DFT results

We ran LDA on R-stacked 2L-MoS$_{2}$ halfway along the sliding coordinate connecting the AbA BcB and AbA CaC states (sites labeled bottom to top, uppercase for anions and lowercase for cations) (remark: not checked against measurements) and found that its relative stacking energy (AbA BcB set to zero) is 19.56 meV per unit cell and its vertical separation between the closest atomic planes of neighboring layers is 3.041 Å.

When an AbA AbA-stacked MoSe$_{2}$ bilayer at 0° twist (ε$_{biaxial}$ = +1%, registry given bottom first, anions in caps) is calculated with r2SCAN+rVV10 (remark: not checked against measurements), the relative stacking energy (AbA BcB set to zero) is 74.57 meV per unit cell and the vertical separation between the closest atomic planes of neighboring layers is 3.875 Å.